Within rev-vdW-DF2, an ordered monolayer of the silanetriol C4H12O3Si (O-H* + R-Si(OH)3 → O-Si(OH)2R* + H2O, R = butyl) on monoclinic HfO2(-111), hydroxylated with 2.3 singly coordinated (terminal) OH and 2.3 bridging OH per nm² (4.58 molecules per nm², 2 per cell) (remark: this kind of calculation missed its lab check; the silanes aren't cross-linked) is found to have a d_SAM (top uncoated-surface atom to top adsorbate atom, excl. H) of 6.1 angstrom.